Task: estimate the r2SCAN+rVV10 result for Ba2Li2OTe2 (#139).
Answer: G-modulus 20 GPa and E 50 GPa

Task: estimate the r2SCAN meta-GGA result for KGaMo2O8 (P-3m1).
Answer: G-modulus 26 GPa and E 65 GPa

Q: What does r2SCAN meta-GGA give for CrNaSe2 (#166)?
A: The G-modulus is 35 GPa and the E is 85 GPa.

Task: estimate the DFT (PBE) result for Zr3B4H3 (#166).
Answer: G-modulus 148 GPa and E 360 GPa

Task: estimate the r2SCAN meta-GGA result for hafnium diphosphide (HfP2) (#62).
Answer: G-modulus 94 GPa and E 229 GPa

Task: estimate the r2SCAN meta-GGA result for AuO (#14).
Answer: G-modulus 28 GPa and E 76 GPa

Task: estimate the r2SCAN meta-GGA result for Ti3B4O (#166).
Answer: G-modulus 208 GPa and E 488 GPa

Q: What does r2SCAN+rVV10 give for LiAu3S2 (Ibam)?
A: The G-modulus is 6 GPa and the E is 17 GPa.

Q: What does r2SCAN meta-GGA give for NaBaGa2Sn2 (P63/mmc) (no spin)?
A: The G-modulus is 20 GPa and the E is 49 GPa.

Task: estimate the r2SCAN meta-GGA result for Fe2GdB2 (#139).
Answer: G-modulus 78.1 GPa and E 197 GPa

Q: What does r2SCAN meta-GGA give for AlLu (#221)?
A: The G-modulus is 42 GPa and the E is 106 GPa.

Q: What does r2SCAN+rVV10 give for RbScSnO4 (Pmn21)?
A: The G-modulus is 37.4 GPa and the E is 96.4 GPa.

Task: estimate the r2SCAN+rVV10 result for TlCsSe (#12).
Answer: G-modulus 9 GPa and E 22 GPa

Task: estimate the r2SCAN meta-GGA result for RaThO3 (Pnma).
Answer: G-modulus 50 GPa and E 130 GPa

Q: What does r2SCAN+rVV10 give for CaSi2P2F2 (#156)?
A: The G-modulus is 33 GPa and the E is 80 GPa.

Q: What does r2SCAN+U give for low-temperature clinopyroxene VLiSi2O6?
A: The G-modulus is 75 GPa and the E is 182 GPa.